Computed values

## P63mc MoN(10-10) on F-43m ZnSe(100)
r²SCAN+rVV10 with HSE06 band edges results
remark: this method failed a lab check: a barrier's change between two metals on one substrate
electron barrier: 0.95 eV
hole barrier: 1.40 eV

## YRh on α-Ga2O3(0001)
r²SCAN with HSE06 band edges results
remark: this method failed its lab check
electron barrier: 0.30 eV
hole barrier: 4.32 eV

## hexagonal Tm (10-10) on tetragonal SrMoO$_{4}$ (001)
r²SCAN+rVV10 with HSE06 band edges results
remark: this method failed a lab check: a barrier's change between two metals on one substrate; 4f levels left out
electron barrier: 0.46 eV
hole barrier: 4.72 eV

## Ni$_{3}$Sb/ZnTe (001) Schottky junction
r²SCAN with HSE06 band edges results
remark: this method failed its lab check
electron barrier: 1.20 eV
hole barrier: 0.76 eV

## P-62m TaN(10-10) on I41/a BaAu2O4(110)
r²SCAN+rVV10 with HSE06 band edges results
remark: this method failed a lab check: a barrier's change between two metals on one substrate
electron barrier: 1.17 eV
hole barrier: 1.83 eV

## B-type pentoxide-type Ta$_{2}$O$_{5}$ (111)/W (110) interface
r²SCAN+rVV10 with HSE06 band edges results
electron barrier: 1.09 eV
measured: W on Ta2O5: Schottky barrier for electrons = 1 eV (PECVD film, 14 nm, Schottky emission I-V)

## BaSi/Si (110) Schottky junction, with interfacial La
r²SCAN with HSE06 band edges results
remark: this method failed its lab check
electron barrier: 0.51 eV
hole barrier: 0.61 eV

## C49 ZrSi$_{2}$ (010) on cubic ZnGa$_{2}$O$_{4}$ (100)
r²SCAN+rVV10 with HSE06 band edges results
remark: this method failed a lab check: a barrier's change between two metals on one substrate
electron barrier: 0.36 eV
hole barrier: 4.06 eV

## HfO$_{2}$ (111) (baddeleyite type)/CuPd (110) interface
r²SCAN+rVV10 with HSE06 band edges results
electron barrier: 2.23 eV

## Ta$_{2}$Ni/ZnS (110) Schottky junction
r²SCAN with HSE06 band edges results
remark: this method failed its lab check
electron barrier: 0.74 eV
hole barrier: 2.62 eV

## Sc(0001) on HfO2(101) (tetragonal zirconia structure)
r²SCAN+rVV10 with HSE06 band edges results
electron barrier: 1.40 eV

## PdPb$_{2}$/GaN (0001) Schottky junction
r²SCAN with HSE06 band edges results
remark: this method failed its lab check
electron barrier: 0.90 eV
hole barrier: 2.26 eV